compound & space group & system & theory & remark & result \\
\hline
Ga$_6$Co$_5$Fe & C2/m, monoclinic & Si at the Ga position (next to 6 Co and 2 Fe), 1 of 12 replaced & SCAN+rVV10 & doubtful: it includes the strain energy of another functional's geometry & ΔE$_{sub}$ -0.54 eV \\
Ag$_6$Nb$_2$Ta & R$\bar{3}$m, rhombohedral & - & PBEsol & - & E$_{form}$ 0.21 eV/atom \\
Cs2PtF4BrCl & I4mm & - & N12 & - & V/N 24.6 A^3/atom \\
Hf$_2$S$_3$Se & Pm, monoclinic & neutral Hf self-interstitial, pure-element reservoirs, 24-atom supercell & HSE06+D3(BJ) & doubtful: it includes the strain energy of another functional's geometry & formation energy E$_f$ -0.91 eV \\
VRb$_2$F$_4$ & I4/mmm, tetragonal & neutral F-site vacancy (next to 2 V), pure-element reservoirs, 28-atom supercell & LDA & doubtful: it includes the strain energy of another functional's geometry & formation energy E$_f$ 6.98 eV \\
Mn6Ge2P & P-62m & (10-10) surface, 16.4 Å film & HSEsol & doubtful: it includes the strain energy of another functional's geometry & specific surface energy 1.46 J/m2 \\
VTaSnS$_6$ & Cm, monoclinic & - & r²SCAN+D3(BJ) & - & spin polarization near E$_F$ 89.90 %; maximum local spin moment 1.671 μ_B \\
neptunium monoxide (NpO) & Fm$\bar{3}$m, cubic & - & SevenNet-l3i5 (machine-learned potential) & - & bulk modulus 174 GPa \\
In$_3$Sc$_2$Ca & P4/mmm, tetragonal & - & HSE12s & - & DOS within ~0.2 eV of E$_F$ 0.545 states/eV per atom \\
Ta2MoCo8Ni & P3m1 & neutral Ta vacancy (next to 10 Co, 3 Ni and 3 Ta), 36-atom cell, from the pure elements & PBEsol & - & formation energy E$_f$ 4.04 eV \\
In$_3$Tl$_3$Au$_6$Ba$_2$ & Pm, monoclinic & - & optB88-vdW & - & V/N 26.5 A^3/atom \\
AlGa$_2$In$_3$N$_6$ & P2, monoclinic & neutral N-site vacancy (next to 1 Al, 1 Ga and 2 In), pure-element reservoirs, 24-atom supercell & PET-OMat-S+D3(BJ) (machine-learned potential) & - & formation energy E$_f$ 2.25 eV \\
KGeF2I & P21/m & - & LDA & doubtful & m$_h$* (harmonic average over directions) 0.458 m_0 \\
TaW2SnS8 & Cm & sheet, 1 layer & HSE06+D3(BJ) & - & work function Φ 6.11 eV \\
Fe$_8$RuMo$_3$ & P3m1, trigonal & neutral Fe-site vacancy (site 2 of 4), pure-element reservoirs, 36-atom supercell & PET-OMat-S (machine-learned potential) & - & formation energy E$_f$ 1.74 eV \\
(100) AlGa$_4$P$_4$As surface & I$\bar{4}$m2, tetragonal & 7.8 Å thin film & HSE12 & - & calculated E$_{gap}$ 2.07 eV \\